InGaZnO4 (amorphous, quench rate = 3 K/ps), O atom (neighbours Ga at 1.78 Å (which has 4 O), Zn at 1.92 Å (4 O), Zn at 1.95 Å (5 O); 2.55 Å from the defect) at an O vacancy holding one H (charge -1; as H on metal; the missing O was bonded to 2 In, 1 Ga and 1 Zn; nearest metals Zn at 1.7 Å, Ga at 1.7 Å, In at 2.0 Å, In at 2.3 Å and Zn at 3.2 Å) by DFT-r2SCAN (remark: such values missed their lab check; a learned potential made the glass; it may ionize in a larger cell; metals trap two of the electrons, and in HSE06 such forms are almost never as stable as charge +1) => C_Q (e²qQ/h) of ¹⁷O -5.93 MHz, quadrupolar asymmetry parameter ηQ 0.67
amorphous In-Ga oxide (In:Ga = 1:1), O atom (bonded to 1 In and 2 Ga; to 2 In and 2 Ga without the defect; 3.35 Å from the defect) at an O vacancy holding two H (charge +2; as one H on metal and a hydroxyl; the missing O was bonded to 2 In and 1 Ga; nearest metals Ga at 1.9 Å, In at 2.3 Å, In at 2.3 Å, Ga at 3.6 Å and In at 3.7 Å) by DFT-r2SCAN (remark: such values missed their lab check; a learned potential made the glass) => C_Q (e²qQ/h) of ¹⁷O 4.52 MHz, quadrupolar asymmetry parameter ηQ 0.81